{"compound": "CoPt3", "space_group": "R-3m", "system": "(11-20) surface, 8.2 Å film", "method": "GGA-PBEsol", "near-Fermi-level density of states (DOS, window half-width ≈ 0.2 eV) [states/eV per atom]": 1.383, "DOS spin polarization near EF [%]": -25.10, "maximum atom-resolved spin moment [μB]": 2.140}